Calculated properties

## Mg2Pb5S5Se2 [Cm]
GGA-PBEsol results
electron effective mass: 0.23 m_e

## Zr3Pt4P4 [I-42m]
r2SCAN+D3(BJ) results
formation energy: -0.90 eV/atom